First-principles data

Crystal	Symmetry	System	Functional	Remark	Result	experiment
B2NP	I-42d	-	PBEsol	-	softest optical mode frequency at q = 0 (negative if unstable) 391.2 cm-1; average ε_∞ 7.864; average lattice thermal conductivity at room temperature 213.9 W/m·K; basal-plane (⊥ c) lattice thermal conductivity at room temperature 221.7 W/m·K; lattice thermal conductivity κ_L along c at room temperature 198.2 W/m·K; isotropic average of the lattice thermal conductivity tensor at room temperature in the absence of isotopic disorder 230.0 W/m·K	-
PbGe2Te3	Cm	-1% (001) biaxial strain	DD-r²SCANH	-	calculated lowest direct bandgap 1.217 eV	-
Ag3Al5	P-6m2	-	PET-OMat-S (machine-learned potential)	-	incompressibility 83 GPa	-
SrSnSe2	Cm	-	HSE06	-	calculated band gap E_g 0.78 eV	-
AlB4N5	I-4m2	-	HLE17	-	calculated band gap E_g 4.50 eV	-
Lu2ScZrP4	P2/m	-	PBEsol	-	incompressibility 111 GPa	-
ScNi4Cu	F-43m	-	MACE-MPA-0 (machine-learned potential)	-	incompressibility 154 GPa	-
BaSrSe2O8	R-3	-	PBEsol	-	elastic Debye temperature θ_D 269.9 K	-
w-indium nitride	-	+5.4% [1-100]/[11-20] shear strain	PBEsol on HSE06 bands with spin–orbit coupling	-	μ_n (directional avg., T = 300 K) 5622 cm² V⁻¹ s⁻¹	unstrained InN (wurtzite, P63mc): electron mobility 3200 cm²/(V s)
ordered Mg0.5Cd0.5O	Pmmn	-	r²SCAN	-	calculated lowest direct bandgap 2.198 eV	-
zinc-blende indium antimonide	F-43m	+1% (001) biaxial strain	WC	-	energy difference ΔE with respect to the unstrained lattice 0.821 meV atom⁻¹; avg. in-plane stress (+ = tension) 0.549 GPa	-
WMoRu3Rh3	Amm2	-	r²SCAN	-	N(E) within ~0.2 eV of E_F 0.568 states/eV per atom	-
MgHfPtZn	F-43m	-	MACE-MPA-0 (machine-learned potential)	-	average volume per atom 17.3 Å³/atom	-
B2SbAs	P-4m2	-	LDA	doubtful: it includes the strain energy of another functional's geometry	BAs–BSb mixing energy (F-43m endmembers as reference) 61.98 meV atom⁻¹	-
Be3Zn2Se5	R3m	-	r²SCAN	-	average electron effective mass 0.37 mₑ	-
SBr	Aea2	-	HSE06+BSE	-	exciton binding energy (lowest direct state) 1.774 eV; E_X (lowest bright state) 2.565 eV	-